Computed values

Within GGA-PBE, Ga3Al5As8 [P3m1] (P3m1 order with 38% unlike pairs) is found to have an energy per atom referenced to the P3m1-ordered phase with 25% unlike pairs of 0.521 meV/atom.
PtSSe [P3m1] (P3m1 order with 38% unlike pairs) was studied in PBE+D3(BJ), where its energy per atom referenced to the P3m1-ordered phase with 25% unlike pairs equals 2.785 meV/atom.
Within PBEsol+D3(BJ), trigonal Al4TeSeS2 [P3m1, No. 156] (P3m1 configuration, 12% heteroatomic pairs) (remark: doubtful: it includes the strain energy of another functional's geometry) is found to have an energy per atom referenced to the P3m1-ordered phase with 25% unlike pairs of -0.231 meV/atom.
orthorhombic NbMoCN [Pmm2, No. 25] was studied in GGA-PBEsol (remark: doubtful: it includes the strain energy of another functional's geometry), where its energy per atom referenced to the P3m1-ordered phase with 25% unlike pairs equals 7.978 meV/atom.
trigonal Ga2SbAs [P3m1, No. 156] (P3m1 configuration, 38% heteroatomic pairs) was studied in PET-OMat-S+D3(BJ) (machine-learned potential), where its energy per atom referenced to the P3m1-ordered phase with 25% unlike pairs equals 0.602 meV/atom.
trigonal Zn2STe [P3m1, No. 156] (P3m1 configuration, 38% heteroatomic pairs) was studied in LDA, where its energy per atom referenced to the P3m1-ordered phase with 25% unlike pairs equals 2.255 meV/atom.
Within PET-OMat-S (machine-learned potential), HgZnS2 [P3m1] (P3m1 order with 38% unlike pairs) is found to have an energy per atom referenced to the P3m1-ordered phase with 25% unlike pairs of -0.162 meV/atom.
InGaP2 [P3m1] (P3m1 order with 38% unlike pairs) was studied in GFN1-xTB (tight binding), where its energy per atom referenced to the P3m1-ordered phase with 25% unlike pairs equals -13.14 meV/atom.
Within HSE, hexagonal SnSiC2 [P63mc, No. 186] (P3m1 configuration, 50% heteroatomic pairs) (remark: doubtful: it includes the strain energy of another functional's geometry) is found to have an energy per atom referenced to the P3m1-ordered phase with 25% unlike pairs of -17.89 meV/atom.
Within LDA, trigonal In4TeSeS2 [P3m1, No. 156] (P3m1 configuration, 0% heteroatomic pairs) (remark: doubtful: it includes the strain energy of another functional's geometry) is found to have an energy per atom referenced to the P3m1-ordered phase with 25% unlike pairs of -1.424 meV/atom.
Within LDA, trigonal GaAlN2 [P3m1, No. 156] (P3m1 configuration, 38% heteroatomic pairs) (remark: doubtful: it includes the strain energy of another functional's geometry) is found to have an energy per atom referenced to the P3m1-ordered phase with 25% unlike pairs of 0.483 meV/atom.
trigonal HgZnSe2 [P3m1, No. 156] (P3m1 configuration, 12% heteroatomic pairs) was studied in GGA-PBE, where its energy per atom referenced to the P3m1-ordered phase with 25% unlike pairs equals -1.111 meV/atom.